Relaxed structures from a DFT study of these cases:
- N on Si's site with added H near the interface of HfO2 on Si(001)
- N on Si's site near the interface of HfO2 on Si(001)

They can include metastable forms and reference structures, such as a clean host or a free molecule. Learned potentials proposed many of the starting structures, and made any amorphous part.

A periodic cell (H5Hf39NO90Si103, charge +2), relaxed in r2SCAN:
238
Lattice="10.8885 0 0 0 10.8885 0 -0.3885 -0.5417 31.6355" pbc="T T T"
O 1.278 9.32 0.168
O 1.157 4.112 0.282
Si 7.616 8.359 0.422
Si 0.135 10.478 0.41
Si 5.324 10.678 0.432
Si 2.385 3.057 0.554
Si 10.847 5.17 0.654
Si 2.346 8.197 0.699
Si 7.401 3.159 0.758
Si 5.792 4.956 0.756
Si 1.207 1.302 1.694
Si 9.291 9.479 1.708
Si 6.482 1.315 1.85
Si 9.265 4.017 1.925
Si 6.652 6.781 1.925
Si 3.881 9.483 1.886
Si 3.929 4.096 1.955
Si 1.096 6.729 1.985
Si 7.96 -0.033 3.122
Si 2.51 -0.001 3.19
Si 10.681 2.592 3.15
Si 5.229 8.11 3.243
Si 10.579 8.139 3.212
Si 5.165 2.634 3.298
Si 2.534 5.429 3.294
Si 8.007 5.45 3.31
Si 9.296 1.3 4.544
Si 1.13 4.006 4.546
Si 1.107 9.51 4.528
Si 6.607 9.506 4.54
Si 6.573 4.046 4.584
Si 3.853 6.796 4.639
Si 3.823 1.294 4.653
Si 9.329 6.793 4.668
Si 10.637 -0.045 5.922
Si 7.944 2.676 5.92
Si 2.455 8.157 5.937
Si 5.234 -0.067 5.952
Si 2.463 2.684 5.962
Si 5.205 5.4 5.961
Si 10.696 5.391 5.952
Si 7.922 8.157 5.954
Si 1.087 1.324 7.292
Si 6.584 1.32 7.307
Si 3.831 4.044 7.322
Si 9.29 4.047 7.286
Si 1.139 6.77 7.327
Si 6.565 6.786 7.296
Si 3.838 9.476 7.306
Si 9.294 9.494 7.312
Si 2.458 -0.032 8.625
Si 7.931 5.431 8.632
Si 7.945 -0.033 8.689
Si 5.201 2.672 8.666
Si 10.641 2.706 8.661
Si 2.485 5.407 8.702
Si 5.17 8.089 8.678
Si 10.635 8.128 8.681
Si 3.779 1.328 9.999
Si 9.335 1.32 10.043
Si 6.559 4.084 9.98
Si 9.275 6.757 10.037
Si 1.127 9.504 10.009
Si 6.56 9.462 9.997
Si 1.089 4.058 10.051
Si 3.859 6.714 10.096
Si 5.101 -0.081 11.327
Si 7.972 2.804 11.328
Si 10.717 -0.007 11.433
Si 2.425 2.673 11.406
Si 10.629 5.422 11.438
Si 2.47 8.135 11.363
Si 7.864 8.084 11.389
Si 5.21 5.311 11.477
Si 6.648 1.258 12.373
Si 9.277 9.483 12.622
Si 1.139 6.806 12.744
Si 3.789 3.925 12.836
Si 9.279 4.074 12.84
Si 6.54 6.707 12.812
Si 3.816 9.434 12.769
Si 1.182 1.345 12.895
Si 7.853 0.039 13.852
Si 10.643 8.206 14.04
Si 2.516 5.448 14.143
Si 5.126 8.035 14.138
Si 2.743 0.07 14.21
Si 10.652 2.736 14.222
Si 7.848 5.359 14.234
Si 4.374 2.735 14.849
N 4.095 0.958 15.031
Si 6.477 9.62 15.165
Si 9.074 1.352 15.324
Si 1.149 9.557 15.444
Si 9.3 6.833 15.458
Si 6.348 4.024 15.61
Si 1.078 4.229 15.555
Si 3.824 6.744 15.7
Si 5.054 0.183 16.317
Si 10.255 -0.224 16.526
Si 7.959 8.447 16.456
Si 7.388 2.285 16.722
Si 2.915 3.282 16.673
Si 1.9 7.714 16.688
Si 0.199 6.021 16.771
O 6.084 1.28 16.998
Si 5.063 5.259 17.245
O 9.109 9.54 17.173
O 6.786 7.806 17.349
H 3.005 1.127 17.526
O 4.009 10.573 17.464
O 2.438 1.944 17.667
O 3.856 4.147 17.767
O 10.55 0.467 17.983
H 7.99 2.645 18.025
H 2.107 8.08 18.108
O -0.016 5.564 18.298
O 5.757 5.751 18.639
Hf 6.084 7.927 19.215
Hf 9.299 10.19 19.291
Hf 1 1.418 19.407
O 7.92 8.802 19.438
O 1.662 10.331 19.437
Hf 3.693 10.052 19.497
O 10.645 2.905 19.613
O 3.984 7.939 19.56
O 8.136 0.829 19.881
O 4.328 1.137 19.938
O 8.578 6.109 19.883
O 5.688 9.876 19.907
O 6.08 3.012 20.049
Hf 10.154 4.867 20.003
Hf 4.07 3.225 20.322
O 10.236 8.754 20.323
O 2.599 4.634 20.517
Hf 6.93 4.925 20.555
O 10.582 0.434 20.721
Hf 6.256 0.876 20.709
O 8.591 3.732 20.72
O 2.152 2.11 20.913
O 6.605 7.121 20.938
O 4.922 5.068 21.163
Hf 3.39 6.644 21.159
Hf 8.502 7.864 21.255
Hf 9.232 1.958 21.409
Hf 0.958 9.581 21.421
O 0.423 5.295 21.55
O 3.008 10.092 21.465
O 1.602 7.649 21.596
O 7.606 9.796 21.908
O 7.342 1.854 22.208
O 4.198 2.808 22.297
Hf 1.714 3.835 22.276
O 4.44 7.788 22.316
O 9.215 6.312 22.445
O 5.288 0.251 22.508
O -0.154 2.813 22.5
O 7.002 4.851 22.588
Hf 3.267 0.769 22.718
O 10.232 8.733 22.846
O 3.125 5.461 22.958
Hf 0.235 6.766 23.032
Hf 5.787 9.04 22.966
O 1.198 -0.231 23.184
O 9.336 0.741 23.346
Hf 5.087 4.511 23.3
O 7.547 7.952 23.392
O 2.118 2.237 23.594
Hf 8.699 9.756 23.748
Hf 0.306 1.48 24.056
Hf 6.832 1.49 24.145
O 0.941 5.032 24.067
Hf 7.927 5.977 24.072
O 3.418 -0.344 24.442
O 1.705 7.717 24.358
O 6.061 3.246 24.525
O 5.805 5.998 24.534
O 6.725 10.37 24.492
O 5.074 8.538 24.835
O 10.015 6.643 24.865
Hf 2.692 5.991 24.988
O 3.73 4.231 25.104
O 8.641 4.394 25.237
Hf 1.731 9.549 25.295
O 0.352 2.847 25.523
O 5.14 1.306 25.578
O 8.083 1.51 25.74
O 8.917 9.579 25.718
O 0.802 0.385 25.75
Hf -0.28 4.783 25.791
O 7.74 6.96 25.933
Hf 4.847 10.251 25.957
Hf 5.776 7.193 26.192
Hf 4.473 2.993 26.423
O 3.738 6.827 26.521
O 1.493 5.653 26.579
Hf 9.497 7.739 26.61
O 0.422 8.707 26.735
O 3.107 9.493 26.798
Hf 7.873 3.275 26.862
O 6.014 4.202 26.938
O 6.292 9.151 27.095
Hf 8.087 -0.18 27.336
O 2.599 2.67 27.346
Hf 0.561 1.808 27.351
O 9.859 3.359 27.352
O 9.982 5.965 27.539
O 9.893 0.482 27.847
O 4.575 0.281 27.961
O 7.14 1.65 27.983
Hf 2.439 6.66 28.174
O 6.195 6.7 28.19
O 8.984 8.891 28.233
O 1.499 0.214 28.547
O 3.766 5.249 28.68
Hf -0.008 9.718 28.726
O 4.817 2.913 28.799
O 7.905 4.264 28.765
Hf 5.941 4.848 28.94
Hf 3.174 9.928 28.854
Hf 10.182 4.594 29.039
O 1.686 8.463 29.027
O 0.613 2.949 29.082
O 7.006 -0.478 29.227
Hf 2.588 3.593 29.17
O 1.293 5.342 29.214
O 4.375 8.364 29.215
Hf 6.369 8.457 29.238
Hf 5.72 1.134 29.299
O 7.494 7.333 30.537
O 10.228 10.278 30.524
O 4.42 -0.092 30.621
O 2.798 2.418 30.776
O 5.36 4.844 30.833
H 7.211 2.284 30.904
O 9.791 5.117 30.907
H 2.618 6.973 31.186
O 6.053 8.982 31.586

A periodic cell (H5Hf39NO90Si103, charge +2), relaxed in r2SCAN:
238
Lattice="10.8885 0 0 0 10.8885 0 -0.3885 -0.5417 31.6355" pbc="T T T"
O 1.282 9.323 0.164
O 1.155 4.116 0.284
Si 7.616 8.365 0.415
Si 0.136 10.478 0.402
Si 5.329 10.684 0.424
Si 2.385 3.062 0.551
Si 10.844 5.174 0.646
Si 5.794 4.961 0.745
Si 2.35 8.2 0.696
Si 7.403 3.163 0.753
Si 1.206 1.306 1.689
Si 9.293 9.482 1.704
Si 6.482 1.322 1.847
Si 9.264 4.023 1.921
Si 3.931 4.102 1.95
Si 6.651 6.786 1.918
Si 3.884 9.49 1.88
Si 1.095 6.734 1.979
Si 7.961 -0.027 3.116
Si 10.68 2.597 3.146
Si 2.51 0.003 3.186
Si 5.229 8.116 3.239
Si 10.58 8.143 3.209
Si 5.166 2.641 3.296
Si 2.534 5.434 3.288
Si 8.005 5.455 3.306
Si 9.295 1.305 4.541
Si 1.13 4.012 4.541
Si 1.108 9.515 4.526
Si 6.608 9.513 4.535
Si 3.822 1.3 4.65
Si 6.573 4.053 4.584
Si 3.853 6.802 4.635
Si 9.328 6.798 4.665
Si 5.235 -0.062 5.949
Si 10.636 -0.039 5.919
Si 7.943 2.681 5.921
Si 10.695 5.395 5.949
Si 2.455 8.161 5.937
Si 7.921 8.164 5.95
Si 2.462 2.691 5.958
Si 5.204 5.407 5.959
Si 1.086 1.331 7.287
Si 6.58 1.326 7.308
Si 3.829 4.051 7.32
Si 9.291 4.052 7.285
Si 1.138 6.774 7.327
Si 6.564 6.796 7.293
Si 3.841 9.479 7.304
Si 9.293 9.499 7.309
Si 2.461 -0.023 8.617
Si 7.931 5.441 8.626
Si 7.942 -0.03 8.69
Si 5.198 2.682 8.668
Si 10.642 2.711 8.663
Si 2.484 5.41 8.705
Si 5.168 8.091 8.684
Si 10.635 8.135 8.679
Si 3.773 1.337 10
Si 9.334 1.322 10.04
Si 6.559 4.099 9.976
Si 9.275 6.763 10.036
Si 1.135 9.512 9.999
Si 6.558 9.467 10.003
Si 1.09 4.06 10.058
Si 3.858 6.711 10.104
Si 5.097 -0.067 11.328
Si 7.974 2.818 11.314
Si 10.724 -0.004 11.424
Si 2.423 2.676 11.422
Si 10.63 5.429 11.439
Si 2.469 8.143 11.36
Si 7.861 8.085 11.394
Si 5.206 5.304 11.491
Si 6.626 1.303 12.366
Si 9.295 9.478 12.611
Si 1.143 6.812 12.741
Si 9.276 4.08 12.836
Si 6.532 6.711 12.823
Si 3.809 9.45 12.767
Si 1.166 1.347 12.907
Si 3.798 3.902 12.868
Si 7.881 0.074 13.793
Si 10.632 8.193 14.048
Si 2.534 5.467 14.133
Si 5.128 8.066 14.142
Si 2.705 0.05 14.225
Si 10.651 2.763 14.235
Si 7.84 5.349 14.239
Si 4.293 2.712 14.934
N 4.05 0.92 15.089
Si 6.545 9.651 15.111
Si 9.073 1.341 15.322
Si 1.104 4.254 15.536
Si 9.285 6.824 15.473
Si 1.132 9.541 15.455
Si 6.308 4.016 15.608
Si 3.826 6.773 15.701
Si 5.006 0.048 16.27
Si 10.259 -0.224 16.541
Si 7.965 8.462 16.46
Si 7.432 2.342 16.725
Si 1.888 7.706 16.706
Si 2.838 3.29 16.813
Si 0.191 6.005 16.766
O 5.999 1.278 17.158
Si 5.07 5.295 17.239
O 9.117 9.539 17.177
O 6.755 7.881 17.335
O 4.189 10.232 17.442
O 3.873 4.216 17.78
O 2.307 2.187 17.884
O 10.544 0.479 17.988
H 5.591 1.47 18.047
H 7.966 2.634 18.07
H 2.084 8.072 18.125
O -0.027 5.491 18.275
O 5.806 5.782 18.61
Hf 6.075 7.939 19.221
Hf 1.081 1.441 19.335
Hf 9.319 10.191 19.31
O 7.909 8.82 19.439
O 1.668 10.328 19.426
O 3.971 7.912 19.549
Hf 3.69 10.033 19.463
O 4.453 1.127 19.707
O -0.243 2.855 19.724
O 8.111 0.822 19.851
O 8.592 6.111 19.873
O 6.08 3.021 19.974
Hf 10.153 4.848 20.005
O 5.647 9.816 20.073
Hf 4.055 3.201 20.27
O 10.245 8.718 20.306
O 2.581 4.595 20.501
Hf 6.923 4.923 20.524
O 10.563 0.388 20.727
Hf 6.279 0.846 20.747
O 8.576 3.725 20.686
O 2.217 2.038 20.926
O 6.609 7.114 20.93
O 4.909 5.049 21.118
Hf 3.383 6.631 21.146
Hf 8.512 7.851 21.24
Hf 9.273 1.955 21.378
Hf 0.959 9.594 21.405
O 3.021 10.122 21.445
O 0.429 5.296 21.54
O 1.609 7.653 21.59
O 7.622 9.814 21.899
O 7.364 1.862 22.194
O 4.248 2.766 22.247
Hf 1.709 3.819 22.258
O 4.435 7.759 22.308
O 9.219 6.3 22.435
O 5.285 0.261 22.524
O -0.152 2.812 22.512
O 6.995 4.849 22.559
Hf 3.262 0.77 22.73
O 10.235 8.727 22.834
O 3.127 5.426 22.939
Hf 5.79 9.029 22.915
Hf 0.24 6.768 23.021
O 1.202 -0.235 23.182
Hf 5.091 4.485 23.271
O 9.34 0.739 23.354
O 7.548 7.946 23.362
O 2.126 2.246 23.595
Hf 8.702 9.752 23.738
Hf 0.311 1.47 24.056
Hf 6.85 1.483 24.128
O 0.942 5.026 24.053
Hf 7.923 5.968 24.051
O 1.712 7.705 24.351
O 3.408 -0.351 24.451
O 6.075 3.238 24.503
O 5.801 5.983 24.513
O 6.732 10.361 24.47
O 5.082 8.535 24.802
O 10.017 6.639 24.853
Hf 2.696 5.969 24.968
O 3.736 4.21 25.089
O 8.641 4.387 25.221
Hf 1.733 9.535 25.293
O 0.355 2.839 25.521
O 5.149 1.299 25.562
O 0.805 0.374 25.75
O 8.086 1.499 25.738
O 8.922 9.573 25.711
Hf -0.281 4.776 25.776
O 7.737 6.954 25.91
Hf 4.855 10.242 25.933
Hf 5.771 7.187 26.162
Hf 4.47 2.976 26.414
O 3.739 6.813 26.501
O 1.495 5.637 26.562
Hf 9.492 7.732 26.597
O 0.424 8.692 26.734
Hf 7.871 3.27 26.848
O 3.118 9.472 26.791
O 6.008 4.189 26.926
O 6.295 9.146 27.077
Hf 8.089 -0.181 27.325
Hf 0.561 1.8 27.347
O 2.598 2.662 27.341
O 9.856 3.351 27.344
O 9.982 5.957 27.524
O 9.895 0.471 27.843
O 4.574 0.281 27.944
O 7.142 1.65 27.978
Hf 2.429 6.649 28.15
O 6.195 6.694 28.166
O 8.981 8.88 28.225
O 1.501 0.202 28.541
O 3.76 5.249 28.671
Hf -0.006 9.706 28.716
O 4.813 2.911 28.794
O 7.902 4.266 28.752
Hf 3.18 9.917 28.837
Hf 5.937 4.847 28.924
Hf 10.176 4.588 29.026
O 1.694 8.452 29.019
O 0.611 2.944 29.077
O 7.007 -0.481 29.212
Hf 2.586 3.59 29.16
O 1.288 5.337 29.2
O 4.395 8.374 29.22
Hf 6.384 8.451 29.215
Hf 5.716 1.13 29.284
O 7.496 7.334 30.532
O 10.227 10.269 30.516
O 4.426 -0.082 30.617
O 2.796 2.423 30.774
O 5.364 4.846 30.822
H 7.218 2.285 30.903
O 9.79 5.113 30.897
H 2.623 6.972 31.186
O 6.061 8.992 31.589

A periodic cell (H5Hf39NO90Si103, charge +1, net moment 1 μB), relaxed in r2SCAN:
238
Lattice="10.8885 0 0 0 10.8885 0 -0.3885 -0.5417 31.6355" pbc="T T T"
O 1.295 9.311 0.162
O 1.173 4.107 0.279
Si 7.625 8.347 0.414
Si 0.148 10.465 0.41
Si 5.333 10.666 0.432
Si 2.399 3.048 0.556
Si 10.862 5.161 0.66
Si 2.361 8.189 0.7
Si 7.416 3.15 0.753
Si 5.805 4.947 0.752
Si 1.221 1.291 1.695
Si 9.304 9.464 1.704
Si 6.501 1.303 1.844
Si 9.281 4.005 1.926
Si 6.668 6.769 1.922
Si 3.896 9.472 1.889
Si 3.946 4.085 1.955
Si 1.113 6.72 1.988
Si 7.978 -0.044 3.121
Si 2.526 -0.012 3.194
Si 10.697 2.581 3.153
Si 5.247 8.1 3.245
Si 10.596 8.128 3.214
Si 5.186 2.622 3.296
Si 2.553 5.419 3.296
Si 8.024 5.439 3.311
Si 9.314 1.287 4.548
Si 1.149 3.996 4.548
Si 1.123 9.5 4.534
Si 6.627 9.495 4.542
Si 6.592 4.033 4.585
Si 3.873 6.786 4.643
Si 3.845 1.283 4.652
Si 9.346 6.782 4.672
Si 10.656 -0.056 5.928
Si 7.962 2.664 5.925
Si 2.477 8.147 5.942
Si 5.256 -0.078 5.954
Si 2.487 2.672 5.96
Si 5.226 5.388 5.962
Si 10.714 5.377 5.954
Si 7.942 8.146 5.958
Si 1.114 1.317 7.291
Si 6.602 1.308 7.316
Si 3.851 4.033 7.326
Si 9.312 4.033 7.293
Si 1.157 6.759 7.33
Si 6.581 6.773 7.298
Si 3.865 9.465 7.312
Si 9.307 9.488 7.321
Si 2.491 -0.035 8.624
Si 7.948 5.416 8.633
Si 7.963 -0.044 8.699
Si 5.219 2.666 8.674
Si 10.668 2.686 8.662
Si 2.504 5.396 8.706
Si 5.198 8.075 8.685
Si 10.654 8.118 8.678
Si 3.807 1.315 10.018
Si 9.349 1.33 10.047
Si 6.589 4.067 9.993
Si 9.29 6.747 10.036
Si 1.155 9.498 9.997
Si 6.56 9.464 10.011
Si 1.108 4.047 10.058
Si 3.879 6.698 10.104
Si 5.166 -0.057 11.342
Si 7.978 2.756 11.331
Si 10.742 -0.018 11.407
Si 2.452 2.67 11.418
Si 10.642 5.412 11.437
Si 2.487 8.13 11.356
Si 7.882 8.074 11.38
Si 5.221 5.281 11.485
Si 6.514 1.428 12.522
Si 9.292 9.493 12.605
Si 1.147 6.809 12.741
Si 3.835 9.454 12.738
Si 9.277 4.062 12.825
Si 6.548 6.696 12.803
Si 1.174 1.349 12.889
Si 3.793 3.92 12.883
Si 7.886 0.086 13.751
Si 10.63 8.191 14.019
Si 2.523 5.463 14.128
Si 5.131 8.044 14.109
Si 2.732 0.063 14.185
Si 10.656 2.75 14.231
Si 7.846 5.339 14.231
Si 4.314 2.746 14.929
N 4.063 0.949 15.053
Si 6.553 9.627 15.051
Si 9.065 1.347 15.309
Si 1.126 9.55 15.428
Si 9.286 6.829 15.46
Si 6.332 4.01 15.62
Si 1.113 4.237 15.551
Si 3.836 6.76 15.687
Si 5.143 0.172 16.186
Si 7.961 8.473 16.43
Si 10.25 -0.21 16.523
Si 7.375 2.262 16.719
Si 1.882 7.688 16.675
Si 2.872 3.294 16.831
Si 0.176 5.99 16.759
H 3.32 9.98 16.903
O 6.072 1.227 17.024
Si 5.094 5.291 17.232
O 9.105 9.552 17.17
O 6.75 7.902 17.321
O 4.116 10.318 17.357
O 3.889 4.234 17.816
O 10.557 0.465 17.989
O 2.348 2.224 17.962
H 7.968 2.609 18.029
H 2.109 8.087 18.088
O -0.039 5.504 18.283
O 5.824 5.792 18.613
Hf 6.083 7.953 19.195
Hf 1.064 1.439 19.337
Hf 9.309 10.189 19.297
O 7.926 8.793 19.437
O 1.673 10.33 19.434
O 3.977 7.941 19.581
Hf 3.673 10.04 19.639
O 10.614 2.842 19.724
O 8.124 0.823 19.86
O 4.296 1.109 19.947
O 8.586 6.107 19.898
O 5.694 9.899 19.882
O 6.03 3.001 20.023
Hf 10.144 4.838 20.001
Hf 4 3.21 20.232
O 10.232 8.719 20.319
O 2.545 4.607 20.515
Hf 6.901 4.934 20.513
O 10.555 0.378 20.736
Hf 6.257 0.915 20.693
O 8.549 3.723 20.678
O 6.593 7.126 20.92
O 2.128 2.048 20.978
O 4.883 5.063 21.104
Hf 3.374 6.634 21.157
Hf 8.492 7.845 21.244
Hf 9.26 1.956 21.37
Hf 0.906 9.585 21.434
O 2.99 10.057 21.521
O 0.397 5.273 21.561
O 1.582 7.641 21.593
O 7.6 9.783 21.908
O 7.352 1.861 22.184
O 4.154 2.828 22.254
Hf 1.703 3.81 22.281
O 4.435 7.779 22.31
O 5.275 0.266 22.488
O -0.171 2.807 22.532
O 9.204 6.309 22.462
O 6.973 4.875 22.552
Hf 3.257 0.815 22.707
O 10.227 8.729 22.846
O 3.114 5.458 22.95
Hf 0.23 6.753 23.028
Hf 5.779 9.044 22.953
O 1.172 -0.237 23.209
Hf 5.07 4.503 23.259
O 9.302 0.741 23.374
O 7.526 7.942 23.396
O 2.11 2.236 23.635
Hf 8.686 9.744 23.742
Hf 0.285 1.473 24.072
Hf 6.87 1.492 24.128
O 0.939 5.028 24.074
Hf 7.908 5.965 24.066
O 3.413 -0.313 24.444
O 1.705 7.715 24.356
O 6.048 3.232 24.46
O 5.789 5.986 24.53
O 6.714 10.376 24.475
O 5.064 8.545 24.824
O 10.013 6.639 24.869
Hf 2.69 5.986 24.982
O 3.727 4.225 25.096
O 8.632 4.387 25.242
Hf 1.731 9.558 25.279
O 0.338 2.845 25.535
O 5.173 1.315 25.597
O 8.899 9.576 25.717
O 0.801 0.387 25.767
O 8.085 1.511 25.756
Hf -0.285 4.785 25.794
O 7.733 6.953 25.928
Hf 4.845 10.261 25.946
Hf 5.769 7.196 26.175
Hf 4.465 2.989 26.418
O 3.736 6.825 26.516
O 1.493 5.651 26.58
Hf 9.492 7.74 26.603
O 0.414 8.712 26.723
O 3.106 9.496 26.79
Hf 7.88 3.268 26.88
O 6.017 4.181 26.927
O 6.286 9.152 27.088
Hf 8.083 -0.183 27.342
O 2.597 2.666 27.35
Hf 0.559 1.807 27.358
O 9.863 3.365 27.367
O 9.982 5.97 27.543
O 9.891 0.481 27.853
O 4.574 0.28 27.962
O 7.154 1.648 28.009
Hf 2.444 6.658 28.169
O 6.187 6.694 28.175
O 8.982 8.89 28.232
O 1.5 0.21 28.553
O 3.767 5.242 28.673
Hf -0.008 9.713 28.719
O 4.817 2.909 28.799
O 7.902 4.27 28.771
Hf 3.173 9.924 28.844
Hf 5.937 4.844 28.933
Hf 10.191 4.602 29.045
O 1.684 8.457 29.015
O 0.617 2.949 29.091
O 6.999 -0.489 29.225
Hf 2.591 3.588 29.174
O 1.299 5.343 29.216
O 4.366 8.351 29.206
Hf 6.362 8.447 29.232
Hf 5.717 1.129 29.305
O 7.494 7.323 30.524
O 10.237 10.262 30.522
O 4.425 -0.105 30.62
O 2.809 2.408 30.774
O 5.367 4.839 30.828
H 7.224 2.277 30.897
O 9.803 5.113 30.914
H 2.632 6.966 31.185
O 6.057 8.968 31.577

A periodic cell (H5Hf39NO90Si103, charge +1, net moment 1 μB), relaxed in r2SCAN:
238
Lattice="10.8885 0 0 0 10.8885 0 -0.3885 -0.5417 31.6355" pbc="T T T"
O 1.281 9.314 0.164
O 1.164 4.109 0.275
Si 7.617 8.351 0.421
Si 0.139 10.473 0.413
Si 5.323 10.669 0.434
Si 2.39 3.052 0.556
Si 10.853 5.164 0.658
Si 2.348 8.193 0.704
Si 7.404 3.152 0.759
Si 5.795 4.951 0.757
Si 1.212 1.297 1.699
Si 9.293 9.471 1.708
Si 6.488 1.306 1.849
Si 9.271 4.01 1.927
Si 6.656 6.774 1.927
Si 3.884 9.476 1.892
Si 3.934 4.09 1.957
Si 1.101 6.723 1.99
Si 7.965 -0.041 3.127
Si 2.514 -0.007 3.198
Si 10.685 2.586 3.157
Si 5.235 8.104 3.25
Si 10.583 8.132 3.217
Si 5.172 2.627 3.299
Si 2.539 5.423 3.3
Si 8.013 5.444 3.314
Si 1.11 9.505 4.537
Si 6.613 9.499 4.55
Si 9.302 1.292 4.552
Si 1.136 4 4.554
Si 6.579 4.038 4.588
Si 3.86 6.79 4.647
Si 3.832 1.289 4.657
Si 9.333 6.788 4.675
Si 10.643 -0.052 5.933
Si 7.949 2.669 5.928
Si 2.463 8.152 5.945
Si 5.241 -0.071 5.96
Si 2.472 2.676 5.968
Si 5.213 5.392 5.967
Si 10.7 5.383 5.959
Si 7.929 8.149 5.965
Si 1.098 1.321 7.3
Si 6.589 1.314 7.321
Si 3.838 4.037 7.332
Si 9.297 4.038 7.296
Si 1.143 6.765 7.335
Si 6.568 6.776 7.306
Si 3.847 9.472 7.316
Si 9.295 9.492 7.327
Si 2.471 -0.034 8.636
Si 7.934 5.418 8.642
Si 7.95 -0.037 8.705
Si 5.205 2.668 8.681
Si 10.648 2.691 8.668
Si 2.491 5.402 8.709
Si 5.184 8.086 8.687
Si 10.641 8.123 8.686
Si 3.795 1.314 10.023
Si 6.575 4.068 10.003
Si 9.276 6.752 10.043
Si 1.134 9.502 10.015
Si 6.545 9.473 10.017
Si 9.331 1.336 10.058
Si 1.093 4.053 10.058
Si 3.865 6.713 10.102
Si 5.15 -0.056 11.357
Si 10.717 -0.011 11.425
Si 2.435 2.672 11.412
Si 7.952 2.75 11.352
Si 10.63 5.416 11.441
Si 2.478 8.136 11.369
Si 7.868 8.085 11.383
Si 5.212 5.303 11.481
Si 6.485 1.427 12.557
Si 9.256 9.505 12.626
Si 1.131 6.816 12.747
Si 9.264 4.064 12.826
Si 6.537 6.713 12.81
Si 3.825 9.454 12.761
Si 1.176 1.346 12.895
Si 3.777 3.942 12.853
Si 7.828 0.065 13.804
Si 10.627 8.218 14.021
Si 2.504 5.458 14.136
Si 5.123 8.045 14.138
Si 2.735 0.069 14.211
Si 10.642 2.738 14.221
Si 7.849 5.36 14.226
Si 4.398 2.73 14.83
N 4.072 0.96 15.058
Si 6.487 9.635 15.149
Si 9.059 1.34 15.308
Si 9.297 6.838 15.449
Si 1.138 9.556 15.436
Si 6.349 4.032 15.614
Si 1.081 4.228 15.552
Si 3.818 6.748 15.701
Si 5.058 0.181 16.313
Si 7.956 8.454 16.444
Si 10.249 -0.219 16.514
Si 7.389 2.284 16.709
Si 2.933 3.286 16.66
Si 1.892 7.717 16.684
Si 0.195 6.019 16.76
O 6.082 1.281 17.004
Si 5.067 5.262 17.243
O 9.105 9.543 17.18
O 6.793 7.818 17.358
H 2.997 1.136 17.522
O 4.029 10.558 17.476
O 2.44 1.952 17.678
O 3.866 4.141 17.785
O 10.549 0.471 17.98
H 7.99 2.646 18.014
H 2.088 8.09 18.105
O -0.028 5.561 18.293
O 5.759 5.759 18.645
Hf 6.08 7.934 19.21
Hf 9.296 10.193 19.281
Hf 0.994 1.421 19.388
O 1.661 10.34 19.445
O 7.911 8.815 19.45
Hf 3.692 10.058 19.486
O 10.63 2.899 19.633
O 3.979 7.945 19.561
O 8.131 0.832 19.881
O 4.321 1.145 19.943
O 8.578 6.123 19.89
O 5.678 9.879 19.938
Hf 10.15 4.873 19.994
O 6.071 3.02 20.05
Hf 4.059 3.237 20.291
O 10.232 8.759 20.322
O 2.59 4.647 20.509
Hf 6.92 4.939 20.541
O 10.579 0.436 20.719
Hf 6.252 0.891 20.705
O 8.579 3.743 20.708
O 2.142 2.119 20.903
O 6.6 7.129 20.939
O 4.912 5.077 21.153
Hf 3.385 6.654 21.15
Hf 8.498 7.87 21.253
Hf 9.233 1.971 21.392
Hf 0.955 9.591 21.417
O 0.416 5.298 21.548
O 3.005 10.1 21.47
O 1.595 7.655 21.595
O 7.601 9.802 21.918
O 7.345 1.866 22.202
O 4.176 2.828 22.28
Hf 1.714 3.837 22.266
O 4.435 7.791 22.318
O 5.29 0.277 22.516
O -0.159 2.819 22.502
O 9.21 6.317 22.45
O 6.993 4.863 22.58
Hf 3.267 0.783 22.704
O 10.225 8.736 22.847
O 3.118 5.468 22.955
Hf 0.232 6.769 23.028
Hf 5.782 9.048 22.956
O 1.189 -0.23 23.189
Hf 5.078 4.517 23.285
O 9.327 0.746 23.351
O 7.537 7.954 23.395
O 2.112 2.24 23.589
Hf 8.694 9.759 23.747
Hf 0.3 1.485 24.051
Hf 6.832 1.492 24.135
O 0.938 5.038 24.067
Hf 7.92 5.979 24.069
O 3.418 -0.331 24.437
O 1.703 7.723 24.355
O 6.045 3.242 24.504
O 5.8 5.997 24.536
O 6.718 10.374 24.492
O 5.07 8.542 24.83
O 10.013 6.646 24.866
Hf 2.688 5.996 24.984
O 3.724 4.235 25.101
O 8.637 4.396 25.239
Hf 1.73 9.559 25.285
O 0.349 2.852 25.521
O 5.145 1.311 25.589
O 0.801 0.393 25.749
O 8.075 1.512 25.742
O 8.907 9.581 25.72
Hf -0.282 4.789 25.791
O 7.738 6.963 25.933
Hf 4.845 10.255 25.952
Hf 5.774 7.198 26.188
Hf 4.47 2.998 26.419
O 3.737 6.83 26.518
O 1.492 5.659 26.579
Hf 9.497 7.743 26.608
O 0.417 8.717 26.724
O 3.103 9.5 26.791
Hf 7.877 3.272 26.867
O 6.018 4.195 26.934
O 6.286 9.152 27.096
Hf 8.083 -0.181 27.34
Hf 0.561 1.811 27.348
O 2.598 2.671 27.345
O 9.862 3.363 27.353
O 9.982 5.97 27.541
O 9.891 0.486 27.846
O 4.576 0.276 27.965
O 7.147 1.649 27.997
Hf 2.447 6.662 28.176
O 6.191 6.697 28.186
O 8.986 8.894 28.233
O 1.499 0.216 28.545
O 3.769 5.244 28.675
Hf -0.009 9.721 28.725
O 4.818 2.91 28.797
O 7.907 4.266 28.766
Hf 5.942 4.846 28.94
Hf 3.171 9.929 28.851
Hf 10.187 4.599 29.041
O 1.68 8.464 29.018
O 0.614 2.95 29.082
O 7.002 -0.485 29.227
Hf 2.589 3.59 29.172
O 1.299 5.343 29.213
O 4.357 8.349 29.202
Hf 6.356 8.452 29.242
Hf 5.719 1.132 29.305
O 7.489 7.328 30.53
O 10.234 10.276 30.524
O 4.418 -0.105 30.617
O 2.801 2.412 30.774
O 5.364 4.839 30.831
H 7.207 2.279 30.901
O 9.799 5.115 30.908
H 2.619 6.971 31.187
O 6.046 8.97 31.577
